DFT (PBEsol) gives HfFeAl5 (space group P4/mmm) a density of electronic states g(E) within roughly 0.4 eV on either side of the Fermi level of 0.406 states/eV per atom. DFT (r2SCAN) predicts that a Hg substitutional on Au (HgAu) in PdAuAgCu (space group P4mm) (1 out of 8) has a density of electronic states g(E) within roughly 0.4 eV on either side of the Fermi level of 0.304 states/eV per atom. DFT (r2SCAN) gives a Co substitutional on Ir (CoIr) (site 2 of 3) in WIr2Rh (space group Amm2) (1 out of 16) a density of electronic states g(E) within roughly 0.4 eV on either side of the Fermi level of 0.611 states/eV per atom. DFT (PBEsol) predicts that Na substituting for Sn in Cu2SnTe3 (space group Cm) (1 in 5) has a density of electronic states g(E) within roughly 0.4 eV on either side of the Fermi level of 0.347 states/eV per atom. MGGAC gives a neutral Te-on-Se antisite (TeSe) (site 1 of 3) in ordered NbSe1.5Te0.5 (space group P-6m2) (periodic cell with 36 atoms) a density of electronic states g(E) within roughly 0.4 eV on either side of the Fermi level of 0.756 states/eV per atom. DFT (r2SCAN) predicts that a neutral Ge-on-B antisite in Ba2Ir2BGe2 (space group C2/m) (28-atom cell) has a density of electronic states g(E) within roughly 0.4 eV on either side of the Fermi level of 0.392 states/eV per atom. DFT (r2SCAN) gives a Hf substitutional on Nb (HfNb) (next to 3 C and 3 N) in Zr3Nb2CN4 (space group Cm) (1 out of 6) a density of electronic states g(E) within roughly 0.4 eV on either side of the Fermi level of 0.340 states/eV per atom. HSE06+D3(BJ) gives a neutral Sn-on-Ti antisite (SnTi) in TiSnSe2Te2 (space group P2/m) (periodic cell with 24 atoms) a density of electronic states g(E) within roughly 0.4 eV on either side of the Fermi level of 0.248 states/eV per atom. DFT (r2SCAN) predicts that TiV2NbO8 (space group Pm) has a density of electronic states g(E) within roughly 0.4 eV on either side of the Fermi level of 0.234 states/eV per atom, a degree of spin polarisation around EF of 97.92 % and a maximum site-projected spin moment of 1.395 μ_B. HSE12 predicts that an Au substitutional on Pd (AuPd) in SrPdIn4 (space group P21/m) (1 out of 4) has a density of electronic states g(E) within roughly 0.4 eV on either side of the Fermi level of 0.294 states/eV per atom. hybrid DFT (HSE06) gives a Si substitutional on C (SiC) in Hf3AlCN (space group P-3m1) (1 out of 8) (remark: doubtful: the average over energy may be far from the value at the Fermi level itself, and can even change the other way) a density of electronic states g(E) within roughly 0.4 eV on either side of the Fermi level of 0.292 states/eV per atom. TM predicts that neutral interstitial Pt (Pt_i) in ordered PtSe1.6Te0.4 (space group P-3m1) (periodic cell with 45 atoms) has a density of electronic states g(E) within roughly 0.4 eV on either side of the Fermi level of 0.321 states/eV per atom.